Computed values

[r2SCAN+D3(BJ)] PNBrCl (Cm), m/n superlattice, m = 1, n = 1: m_h* (harmonic average over directions) = 2.056 m_0
[TASK] ordered MgSe0.5S0.5 (Pmc21), m/n superlattice, m = 1, n = 1: m_h* (harmonic average over directions) = 1.071 m_0
[TASK] CsRbAgCuTe2 (P-6m2), m/n superlattice, m = 2, n = 2: m_h* (harmonic average over directions) = 0.248 m_0
[PBEsol+D3] Na2SiO3 (Cmc21) (remark: doubtful): m_h* (harmonic average over directions) = 3.227 m_0
[HSE06+D3] Y2H2ClI3 (P3m1): m_h* (harmonic average over directions) = 1.088 m_0
[r2SCAN+rVV10] ordered SnSe0.5S0.5 (Pm), m/n superlattice, m = 1, n = 1: m_h* (harmonic average over directions) = 0.152 m_0
[DFT (r2SCAN)] wurtzite gallium(III) arsenide (P63mc): m_h* (harmonic average over directions) = 0.142 m_0 [lab value: GaAs (F-43m): hole mass 0.5 m_e (averaged)]
[DFT (r2SCAN)] CsRbKCu3AsP (R3m), m/n superlattice, m = 1, n = 1: m_h* (harmonic average over directions) = 1.260 m_0
[DFT (r2SCAN)] BaSrMg2O8 (C2), 2 + 2 superlattice: m_h* (harmonic average over directions) = 2.356 m_0
[TASK] CdHgMg4S2Te3Se (Cm), m/n superlattice, m = 2, n = 2: m_h* (harmonic average over directions) = 0.418 m_0
[DFT (r2SCAN)] LiBa2CuO4 (P4/mmm) (remark: doubtful): m_h* (harmonic average over directions) = 1.163 m_0
[DFT (r2SCAN)] Cu2C2N2SeS (Pm), m/n superlattice, m = 3, n = 3: m_h* (harmonic average over directions) = 0.640 m_0
[revTPSS] potassium ytterbium diselenide (P63/mmc): m_h* (harmonic average over directions) = 0.483 m_0
[SG4] Ca2MoSeO8 (P2/c), m/n superlattice, m = 2, n = 2: m_h* (harmonic average over directions) = 2.340 m_0
[DFT (r2SCAN)] MgPb2SnS4 (C2/m): m_h* (harmonic average over directions) = 0.265 m_0
[MGGAC] B2AsP (P-4m2), m/n superlattice, m = 3, n = 3: m_h* (harmonic average over directions) = 0.273 m_0, median energy of optical excitations = 6.769 eV